According to r2SCAN+U, TiW₂O₆ in P4₂/mnm has a net magnetic moment μ of 0.0 Bohr magnetons per atom. At the HSE06 level, Nd₄Ga₂O₉ in P2₁/c (remark: 4f moments left out) shows a net magnetic moment μ of 0.0 Bohr magnetons per atom. At the r2SCAN level, Sc₂HfB₆ in P6/mmm shows a net magnetic moment μ of 0.0 Bohr magnetons per atom. At the r2SCAN+U level, MgVO₂ in P4/mmm shows a net magnetic moment μ of 0.0 Bohr magnetons per atom. According to HSE06+D3, ZnGa₄Se₅ in P3m1 has a net magnetic moment μ of 0.0 Bohr magnetons per atom. According to r2SCAN, alpha-P₃N₅ in C2/c has a net magnetic moment μ of 0.0 Bohr magnetons per atom. According to r2SCAN, Be₆SiO₈ in P4̄2m has a net magnetic moment μ of 0.0 Bohr magnetons per atom. According to r2SCAN+rVV10, Ge₂AsSe₂ in R3m has a net magnetic moment μ of 0.0 Bohr magnetons per atom.